According to SevenNet-0 (machine-learned potential), MgY2Ni9 (space group R3m, #160) has a C44 of 48.25 GPa, a Poisson's ratio νH in the Hill approximation of 0.336, a polycrystalline longitudinal sound velocity of 5.311 km s⁻¹, a S-wave velocity of the polycrystalline material of 2.643 km s⁻¹ and a Debye temperature from elastic constants of 367.3 K.

According to PET-OMAD-S (machine-learned potential), Al5SiS4 (space group I4/m, #87) has a C44 of 36.76 GPa, a Poisson's ratio νH in the Hill approximation of 0.241, a polycrystalline longitudinal sound velocity of 6.181 km s⁻¹, a S-wave velocity of the polycrystalline material of 3.609 km s⁻¹ and a Debye temperature from elastic constants of 465.3 K.

According to DFT-PBEsol, HfPdAuAl (space group F-43m) has a C44 of 25.30 GPa, a Poisson's ratio νH in the Hill approximation of 0.456, a polycrystalline longitudinal sound velocity of 3.845 km s⁻¹, a S-wave velocity of the polycrystalline material of 1.096 km s⁻¹ and a Debye temperature from elastic constants of 145.4 K.

According to DFT-PBEsol, B6PBi3Sb2 (space group P3m1, #156) has a C44 of 68.01 GPa, a Poisson's ratio νH in the Hill approximation of 0.196, a polycrystalline longitudinal sound velocity of 5.142 km s⁻¹, a S-wave velocity of the polycrystalline material of 3.161 km s⁻¹ and a Debye temperature from elastic constants of 396.4 K.

According to PET-OMAD-S (machine-learned potential), Ca5PdCd4 (space group P4/mmm) has a C44 of 26.06 GPa, a Poisson's ratio νH in the Hill approximation of 0.288, a polycrystalline longitudinal sound velocity of 3.659 km s⁻¹, a S-wave velocity of the polycrystalline material of 1.996 km s⁻¹ and a Debye temperature from elastic constants of 225.4 K.

According to MACE-MPA-0 (machine-learned potential), InGa4Al2N7 (space group R3m, #160) has a C44 of 74.75 GPa, a Poisson's ratio νH in the Hill approximation of 0.262, an empirically estimated Vickers hardness of 13.73 GPa, a polycrystalline longitudinal sound velocity of 7.215 km s⁻¹, a S-wave velocity of the polycrystalline material of 4.095 km s⁻¹ and a Debye temperature from elastic constants of 593.1 K.

At the MACE-MPA-0+D3(BJ) (machine-learned potential) level, LiLa2AuO2Te2 (space group P-4m2, #115) shows a C44 of 20.27 GPa, a Poisson's ratio νH in the Hill approximation of 0.332, a polycrystalline longitudinal sound velocity of 3.659 km s⁻¹, a S-wave velocity of the polycrystalline material of 1.833 km s⁻¹ and a Debye temperature from elastic constants of 222.4 K.

According to MACE-MPA-0 (machine-learned potential), SrMnZnAs (space group P4/nmm) has a C44 of 9.97 GPa, a Poisson's ratio νH in the Hill approximation of 0.334, a polycrystalline longitudinal sound velocity of 3.895 km s⁻¹, a S-wave velocity of the polycrystalline material of 1.945 km s⁻¹ and a Debye temperature from elastic constants of 235.5 K.

According to PET-OMat-S (machine-learned potential), Co2Cu2Al3 (space group I4mm, #107) has a C44 of 112.6 GPa, a Poisson's ratio νH in the Hill approximation of 0.322, a polycrystalline longitudinal sound velocity of 5.937 km s⁻¹, a S-wave velocity of the polycrystalline material of 3.040 km s⁻¹ and a Debye temperature from elastic constants of 440.1 K.

According to MACE-MPA-0 (machine-learned potential), Sr2CoH5 (space group I4mm, #107) (keeping the Sr2IrH5 lattice) has a C44 of 20.27 GPa, a Poisson's ratio νH in the Hill approximation of 0.192, a polycrystalline longitudinal sound velocity of 4.347 km s⁻¹, a S-wave velocity of the polycrystalline material of 2.683 km s⁻¹ and a Debye temperature from elastic constants of 365.0 K.

At the PET-OMat-S (machine-learned potential) level, Rh5Ni2 (space group I4/mmm, #139) shows a C44 of 160.5 GPa, a Poisson's ratio νH in the Hill approximation of 0.271, a polycrystalline longitudinal sound velocity of 5.816 km s⁻¹, a S-wave velocity of the polycrystalline material of 3.260 km s⁻¹ and a Debye temperature from elastic constants of 457.3 K.

At the PET-OMat-S+D3(BJ) (machine-learned potential) level, As2S2Se (space group R-3m, #166) (keeping the Sc2S2Se lattice) shows a C44 of 14.02 GPa and a Poisson's ratio νH in the Hill approximation of 0.249.

At the EAM (force field) level, CoCu8 (space group I4/mmm, #139) shows a C44 of 79.74 GPa, a Poisson's ratio νH in the Hill approximation of 0.332, a polycrystalline longitudinal sound velocity of 4.763 km s⁻¹, a S-wave velocity of the polycrystalline material of 2.391 km s⁻¹ and a Debye temperature from elastic constants of 351.2 K.

At the PET-OMat-S (machine-learned potential) level, CuNi2VS4 (space group P-42m, #111) shows a C44 of 14.42 GPa, a Poisson's ratio νH in the Hill approximation of 0.278, a polycrystalline longitudinal sound velocity of 4.178 km s⁻¹, a S-wave velocity of the polycrystalline material of 2.316 km s⁻¹ and a Debye temperature from elastic constants of 289.8 K.

At the MACE-MPA-0 (machine-learned potential) level, FeRh4Zn2Sn (space group P4/mmm, #123) shows a C44 of 98.13 GPa, a Poisson's ratio νH in the Hill approximation of 0.338, a polycrystalline longitudinal sound velocity of 5.090 km s⁻¹, a S-wave velocity of the polycrystalline material of 2.515 km s⁻¹ and a Debye temperature from elastic constants of 344.5 K.

According to MACE-MPA-0 (machine-learned potential), CoPtPd5 (space group R3m) has a C44 of 47.93 GPa, a Poisson's ratio νH in the Hill approximation of 0.346, a polycrystalline longitudinal sound velocity of 4.472 km s⁻¹, a S-wave velocity of the polycrystalline material of 2.168 km s⁻¹ and a Debye temperature from elastic constants of 294.7 K.